Computed values

TiAsTe(011) surface (space group Immm, orthorhombic); GGA-PBEsol; work function φ: 4.83 eV
MnHfSi2(110) surface (space group Pbam, orthorhombic); r²SCAN; work function φ: 3.97 eV
Zn3Pt2Sr3(001) surface (space group Cmcm, orthorhombic); r²SCAN; work function φ: 3.24 eV
Co6Si2B(10-10) surface (space group P-62m, hexagonal); r²SCAN; work function φ: 4.78 eV
Al2AuTi(111) surface (space group P4/mmm, tetragonal); r²SCAN+rVV10; work function φ: 4.45 eV
Ni5Gd(11-21) surface (space group P6/mmm, hexagonal); r²SCAN; work function φ: 4.11 eV
ReCrTa2(331) surface (space group Fm-3m, cubic), nonmagnetic calculation; r²SCAN; work function φ: 4.36 eV
Zr5C4(100) surface (space group P-1, triclinic); r²SCAN; work function φ: 3.33 eV
Os2KO6(110) surface (space group P-1, triclinic); r²SCAN+rVV10; work function φ: 5.43 eV
AlZn2Hf(221) surface (space group P4/mmm, tetragonal); r²SCAN; work function φ: 4.19 eV
GaNi3Nb2(11-22) surface (space group P63/mmc, hexagonal); r²SCAN; work function φ: 4.43 eV
alpha-ZrSb2(321) surface; r²SCAN; work function φ: 4.24 eV
FeSc2(001) surface (space group I4/mmm, tetragonal), nonmagnetic calculation; r²SCAN; work function φ: 3.24 eV
InSc3O2(001) surface (space group Pmmn, orthorhombic); r²SCAN+rVV10; work function φ: 4.07 eV
PtNb(100) surface (space group Pmma, orthorhombic); r²SCAN; work function φ: 4.67 eV
Sr3Au4Ga4 (space group Immm), (103) surface; r²SCAN; work function φ: 2.93 eV